First-principles data

orthorhombic AgNi2CoF8 (space group Cmmm, #65); r2SCAN+U; formation energy -2.05 eV per atom
KGeAsTe3 (space group P21/m); r2SCAN+rVV10; formation energy -0.36 eV per atom
orthorhombic Ca7Bi3N2 (space group Cmmm, #65); r2SCAN+rVV10; formation energy -1.14 eV per atom
SrCaAl4 (space group F-43m); DFT (r2SCAN); formation energy -0.31 eV per atom
rhombohedral HoZnPO (space group R-3m, #166); DFT (r2SCAN); formation energy -2.12 eV per atom
triclinic C7H18Br2N4OPdS (space group P-1, #2); r2SCAN+rVV10; formation energy -0.20 eV per atom
NaSnClF2 (space group P21/m); DFT (r2SCAN); formation energy -2.29 eV per atom
monoclinic UO2(HSO4)2 (space group P2_1/c, #14); DFT (r2SCAN); formation energy -1.82 eV per atom